Computed values

Formula  Space group  Case  Method  Remark  Result
TaF₅* → TaF₄* + F* on Si-terminated TaSi₂(10-12) with 15.7 Si/nm² preadsorbed  -  A = 1.53 nm²  harmonic transition-state theory on optB88-vdW//rev-vdW-DF2  the same calculation in rev-vdW-DF2 missed its lab check on clean surfaces' barriers; the surface itself rearranges; the layer rearranges into a lower form than its reference; the layer has a lower arrangement that the search missed; the layer is metastable  log₁₀(k_−1/s⁻¹), reverse step, per site with θ = 1 for each reacting adsorbate, T = 300 °C 12.0
amorphous CaMgSi2O6  -  reaction Mg-O + NH3 → Mg-NH2 + H-O of one molecule with one Mg-O bond, at one 1.96 Å bond picked as typical, with the attacked Mg bonded to 4 O, and the leaving O to 1 Si, 1 Mg and 1 Ca at angles of 104° and 127° to the bond  rev-vdW-DF2 on r²SCAN+rVV10 geometries  barely checked against measurements; a learned potential made the glass; other bonds change too; probably about 0.2 eV too low, to judge by coupled cluster on molecules; the search is unsure in glasses with a metal; includes the molecule's move from another atom, where it may react more easily; the attacked bond doesn't fully break  barrier to reaction from the molecule's energetically most favourable state beside the bond 1.66 eV
a-GaZnO (Ga:Zn = 1:1)  -  O atom (bonded to 3 Ga; 2.81 Å from the defect) at an O vacancy (charge 0; the missing O was bonded to 2 Ga and 1 Zn; nearest metals Ga at 1.7 Å, Zn at 1.9 Å, Ga at 2.9 Å, Ga at 3.0 Å and Ga at 3.6 Å)  HSE06 on r²SCAN geometries  such values missed their lab check; a learned potential made the glass; includes a lasting rearrangement of the glass  electric quadrupole coupling constant C_Q of the O-17 nucleus 5.80 MHz
aqueous conversion of [Ir(C3H2O4)(H2O)4]⁺ (octahedral, singlet, ligand bound by 2 carboxyl O) to [Ir(C3H3O4)(OH)(H2O)4]⁺ (octahedral, singlet, ligand bound by 1 carboxyl O, protonated at carboxyl O)  -  balanced by liquid water; ligand, in any protonation state: malonate  LC-ωPBE-D3(BJ)/SMD//B3LYP-D4 with no outer waters  not checked against measurements  standard Gibbs energy change (ΔG°, 25 °C) 34.7 kJ mol⁻¹
the aqueous cleavage of the Si-C bond of SiF3-CH2NH2 (a cluster model of a low-k film, as made or after a plasma) by F⁻  -  3 further explicit waters, etchant at 1 mol/L, associative path  ωB97M-V/SMD//B3LYP-D4  this method missed its lab check; no saddle was found, so a constrained structure stands in for it  Gibbs energy of activation for TS1 measured from the separated reactants (Si-O formation and H transfer, 25 °C) 44.8 kJ mol⁻¹
rearranged form of amorphous Si3N4 with F and NH  -  one impact of a neutral 25 eV He atom, incident along the normal, aimed at a point 0.1 Å from the highest Si atom, on a line that passes 0.69 Å from F 0.6 Å above the top and 0.10 Å from Si 0.8 Å below the top, slab at 0 K, depths below the host's highest atom, negative above it  r²SCAN molecular dynamics  one trajectory, not a mean; a learned potential made the glass  lattice kinetic energy of the slab at time 96.2 fs 6.62 eV; lattice kinetic energy of the slab at time 217 fs 4.28 eV
reaction Ru(tmm)(CO)3(g) + 4 H2O(g) → Ru(s) + 7 CO(g) + 7 H2(g)  -  tmm: trimethylenemethane  CCSD(T) with measured sublimation enthalpies  -  reaction enthalpy ΔH at T = 298 K 6.04 eV
GaP  F-43m, cubic  magnesium replacing gallium at the phosphorus core of the Lomer edge dislocation, Burgers vector 1/2⟨110⟩, line along ⟨110⟩, glide plane (001), core structure: 5/7 ring, one defect per 15.4 Å of line  DFT-r2SCAN  this method missed its lab check in Si; includes the potential of a charged line, which depends on the cell; the crystal between the cell's cores is strongly sheared  dislocation binding energy for a Fermi level 0.34 eV above the valence band maximum, positive if attractive 1.36 eV; dislocation binding energy for a Fermi level 1.14 eV above the valence band maximum, positive if attractive 1.36 eV
ζ-Nb₂O₅  -  Pt substitutional on Nb (Pt_Nb)  DFT-r2SCAN  -  closest platinum–oxygen distance, charge state -2 1.97 Å; magnitude of the Pt displacement from its lattice site for defect charge -2 0.22 Å; closest platinum–oxygen distance, charge state -3 1.96 Å; magnitude of the Pt displacement from its lattice site for defect charge -3 0.18 Å
isolated Ti adatom at the A step of stepped Mg(0001) (square microfacet)  -  -  DFT-PBEsol  the same calculation in r2SCAN+rVV10 missed its lab check on barriers; the adatom is metastable, as it's lower once it enters or rearranges the surface  Ed on the upper terrace (hop mechanism) 0.030 eV; barrier to adatom hopping along the ascending step edge, on the lower terrace side 0.310 eV; step-edge crossing barrier for a downward hop, referenced to the adatom at the upper edge 0.605 eV; ES barrier for descent by hopping, E_saddle(step) − E_saddle(terrace) 0.575 eV; push-out barrier for step descent, from the upper edge 0.058 eV; excess energy of the exchange-descent transition state over the terrace-diffusion transition state 0.028 eV
bare Al(111)  -  ordered monolayer of the alcohol C10H5F17O (R-OH → RO* + ½ H2, R = 1H,1H,2H,2H-perfluorodecyl), 2.9 molecules per nm², 1 per cell  rev-vdW-DF2  -  number of gauche torsions along the tails, Ng 0 per cell; mean number of surface anchoring bonds 2 per molecule; bond length ⟨r(O_mol–Al_surf)⟩ 1.97 Å
gaseous MoO2Cl2(AsH3)  -  name: (arsine)dichlorodioxomolybdenum  CCSD(T)//ωB97X-D3(BJ)  not checked against measurements  vertical ionization potential 10.34 eV; adiabatic IP 9.16 eV; vertical first electron affinity 1.40 eV; adiabatic EA (anion relaxes to weakly associated fragments) 2.64 eV; VDE (fragmented anion, loosely held together) 3.04 eV
N_O centre near the interface of Al₂O₃-capped GaN(0001)  -  1.1 Å into amorphous Al₂O₃ from interface 2 (N face, (000-1), of GaN), site bonded to 3 Al  DFT-HSE06  one site in one model  net spin magnetic moment in charge state 0 1 μB; shortest bond length of the N atom, to Al, charge state 0 1.848 Å; net atomic charge on the N atom from IAO population analysis, charge state 0 -0.75 e; maximum Hirshfeld spin moment on a single atom (N), charge state 0 0.72 μB
amorphous Ga-Zn oxide (Ga:Zn = 1:2)  -  Ga atom (bonded to 4 O; 3.89 Å from the defect) at an O vacancy holding one H (charge -1; as H on metal; the missing O was bonded to 1 Ga and 3 Zn; nearest metals Zn at 1.3 Å, Ga at 1.7 Å, Zn at 2.0 Å, Zn at 2.1 Å and Zn at 3.2 Å)  HSE06 on r²SCAN geometries  such values missed their lab check; a learned potential made the glass; it may ionize in a larger cell; metals trap two of the electrons, and in HSE06 such forms are almost never as stable as charge +1; the sign means little, as η is near 1  ⁷¹Ga C_Q -25.9 MHz
a-InZnO (In:Zn = 2:1)  -  O atom (neighbours In at 2.02 Å (which has 5 O), In at 2.11 Å (6 O), In at 2.12 Å (6 O); 2.58 Å from the defect) at interstitial H (charge -1; as H on metal; nearest metals In at 1.8 Å, In at 2.1 Å, In at 2.4 Å, Zn at 3.0 Å and Zn at 3.1 Å)  LAK on r²SCAN geometries  such values missed their lab check; a learned potential made the glass; usually not the lowest form at this charge  electric quadrupole coupling constant C_Q of the O-17 nucleus 4.13 MHz; η (EFG) 0.41
Ni₂Si  Pnma, orthorhombic  Ru substitutional on Si (Ru_Si)  optB86b-vdW on r²SCAN geometries  -  μ(Ru) 0 μB